Simulation summary

With vdW-DF-cx, we obtain for 1T-niobium diselenide (+0.75% uniaxial strain along [1-100]) (remark: without LO-TO splitting) a highest Γ-point phonon frequency of 303 cm-1.

With PET-OMat-S (machine-learned potential), we obtain for MgSn4SeTe4 (I4mm) (remark: without LO-TO splitting) a highest Γ-point phonon frequency of 191 cm-1.

With HSE06 hybrid DFT, we obtain for the Ta-Au-Al compound TaAuAl (P6_3/mmc) (remark: without LO-TO splitting) a highest Γ-point phonon frequency of 332 cm-1.

Calculations on CsRb2Br3 (cesium rubidium bromide) (P-3m1) with PET-MAD-S 1.6 (machine-learned potential) (remark: without LO-TO splitting) yield a highest Γ-point phonon frequency of 107 cm-1.

Calculations on the Mg-La-Y compound MgLa3Y2 (P4/mmm) with SevenNet-l3i5 (machine-learned potential) (remark: without LO-TO splitting) yield a highest Γ-point phonon frequency of 164 cm-1.

Calculations on Mg5ZnO6 (P-3m1) (+2.25% biaxial strain in the (0001) plane) with DFT (PBEsol) (remark: without LO-TO splitting) yield a highest Γ-point phonon frequency of 647 cm-1.

Calculations on Ce2N2S (P-3m1) (on the lattice of Ce2N2Se) with PET-OMat-S (machine-learned potential) (remark: without LO-TO splitting) yield a highest Γ-point phonon frequency of 439 cm-1.

With PET-OMat-S (machine-learned potential), we obtain for Tl4Bi (P-3m1) (remark: without LO-TO splitting) a highest Γ-point phonon frequency of 79 cm-1.